Q: What does r²SCAN ΔSCF on r²SCAN+rVV10 geometries give for a surface Ir atom (bonded to 9 Ir, and to Cl of the adsorbate; 1.2 Å below the adsorbate-free surface's top heavy atom) beside intact adsorbed Si2Cl6 on (111) surface of iridium with 25% of its fcc hollows occupied by oxygen in a 2×2 superstructure (surface coverage 0.98 nm⁻²) (remark: its lab check passed, but had no case like this; at best metastable, as a reacted form is lower)?
A: The Ir 4f7/2 core-level binding energy relative to E_F (calibrated against one experimental peak) is 60.21 eV, the Ir 4f7/2 relative binding energy (substrate line set to zero) is -0.60 eV, the initial-state term of ΔE_B(Ir 4f7/2) relative to the substrate line is -0.58 eV and the final-state contribution to the Ir 4f7/2 core-level shift relative to the substrate peak is -0.02 eV.